## Re in P63/mmc, free-standing 1.91 nm thick (10-10) film, 16 atomic layers, both faces Re-terminated and cut 0.80 Å above the next layer, 300 K, current along [1-210]
r2SCAN results
remark: not checked against measurements
G_ball/W: 25.1 G₀/nm
area-normalized ballistic conductance: 1.02 ×10¹⁵ S/m²
area-normalized ballistic conductance relative to bulk: 0.914
conductivity ratio σ/σ_bulk assuming equal, constant relaxation times: 0.730

## Rh in Fm-3m, free-standing 1.21 nm thick (110) film, 9 atomic layers, with 9.8 H atoms/nm² adsorbed in an ordered layer on the top face, 300 K, current along [001]
RPBE on rescaled r2SCAN geometries results
remark: not checked against measurements; functionals differ widely on its moments
ballistic conductance per unit width at E − EF = -0.2 eV: 18.3 G₀/nm
ballistic conductance per unit width at E − EF = -0.1 eV: 19.0 G₀/nm
ballistic conductance per unit width at E − EF = +0.1 eV: 20.1 G₀/nm
ballistic conductance per unit width at E − EF = +0.2 eV: 22.7 G₀/nm

## VSi2 in P6222, free-standing 1.9 nm thick (0001) film, 9 atomic layers, 300 K, current along [11-20]
PBEsol on rescaled r2SCAN geometries results
remark: not checked against measurements
G_ball/W: 9.25 G₀/nm
area-normalized ballistic conductance: 0.378 ×10¹⁵ S/m²
area-normalized ballistic conductance relative to bulk: 0.879
conductivity ratio σ/σ_bulk assuming equal, constant relaxation times: 0.787
majority-spin fraction of the ballistic conductance: 48 %

## WC in P-6m2, free-standing 1.28 nm thick (0001) film, 9 atomic layers, both faces W-terminated, with 6.8 H atoms/nm² adsorbed in an ordered layer on the top face, 300 K, current along [1-100]
PBEsol on rescaled r2SCAN geometries results
remark: not checked against measurements
G_ball/W: 7.31 G₀/nm
area-normalized ballistic conductance: 0.445 ×10¹⁵ S/m²
area-normalized ballistic conductance relative to bulk: 1.47
conductivity ratio σ/σ_bulk assuming equal, constant relaxation times: 1.23
ballistic conductance ratio G/G_clean (same crystallographic direction): 1.05

## MoSi2 in I4/mmm, free-standing 2.27 nm thick (110) film, 10 atomic layers, 300 K, current along [1-1-1]
r2SCAN results
remark: not checked against measurements
G_ball/W: 7.09 G₀/nm
area-normalized ballistic conductance: 0.242 ×10¹⁵ S/m²
area-normalized ballistic conductance relative to bulk: 1.79
conductivity ratio σ/σ_bulk assuming equal, constant relaxation times: 1.04

## ZrN in Fm-3m, free-standing 2.98 nm thick (100) film, 13 atomic layers, 300 K, current along [011]
PBEsol + non-self-consistent spin-orbit coupling on rescaled r2SCAN geometries results
remark: not checked against measurements
ballistic conductance per unit width at E − EF = -0.2 eV: 37.2 G₀/nm
ballistic conductance per unit width at E − EF = -0.1 eV: 38.5 G₀/nm
ballistic conductance per unit width at E − EF = +0.1 eV: 40.0 G₀/nm
ballistic conductance per unit width at E − EF = +0.2 eV: 41.3 G₀/nm

## MoP in P-6m2, free-standing 1.13 nm thick (11-20) film, 7 atomic layers, with 5.6 O atoms/nm² adsorbed in an ordered layer on the top face, 300 K, current along [1-100]
PBEsol + non-self-consistent spin-orbit coupling on rescaled r2SCAN geometries results
remark: not checked against measurements; functionals differ widely on its moments; run without spin, though it may be magnetic
G_ball/W: 3.61 G₀/nm
area-normalized ballistic conductance: 0.249 ×10¹⁵ S/m²
area-normalized ballistic conductance relative to bulk: 0.402
conductivity ratio σ/σ_bulk assuming equal, constant relaxation times: 0.152
ballistic conductance ratio G/G_clean (same crystallographic direction): 1.06

## Al3Ti in I4/mmm, free-standing 3.21 nm thick (001) film, D022 structure, 15 atomic layers, both faces Al-terminated, 300 K, current along [110]
RPBE on rescaled r2SCAN geometries results
remark: not checked against measurements
G_ball/W: 15.7 G₀/nm
area-normalized ballistic conductance: 0.375 ×10¹⁵ S/m²
area-normalized ballistic conductance relative to bulk: 0.784
conductivity ratio σ/σ_bulk assuming equal, constant relaxation times: 0.608